First-principles data

r2SCAN+rVV10 run on a shorted capacitor of polar (Pca21) HfO2 (001) between Mo(110) electrodes, 8 cation planes thick, bcc Mo strained to fit the film, abrupt single-domain model, polarization counted from cubic fluorite, with 1/2 O removed and 1/2 N added for each outermost cation at its top interface, at the top electrode (remark: this method missed its lab check; includes any change in the interface's bonding) finished: electron barrier change ΔΦn upon polarization switching (away from the electrode minus toward it) = 0.57 eV, effective interfacial screening length = 0.047 Å
hybrid DFT (HSE06) run on ordered Hf0.5Zr0.5O2 in No. 7, Ta_Hf-V_O associate, polar orthorhombic phase, Hf and Zr in alternate (001) planes, charge 0, spin 1/2, on the O site with 2 Hf and 2 Zr at a mean 2.19 Å, about C1 symmetry, nucleus: O with 1 Hf at 2.14 Å, 2 Zr at 2.15 to 2.21 Å and 1 Ta at 2.18 Å, 2.18 Å from the atom with the most spin finished: ¹⁷O principal hyperfine coupling constant (smallest in magnitude) = 3.58 MHz, ¹⁷O A-tensor eigenvalue of intermediate magnitude = -4.36 MHz, ¹⁷O principal hyperfine coupling constant (largest in magnitude) = 4.90 MHz, core-polarisation term of the isotropic ¹⁷O HFCC = 1.09 MHz